First-principles data

NaTa3N5 in Cmcm by r2SCAN => calculated energy band gap 0.00 eV
Bi2SeSF2 in P4/nmm by DD-r²SCANH with spin-orbit coupling => calculated energy band gap 1.37 eV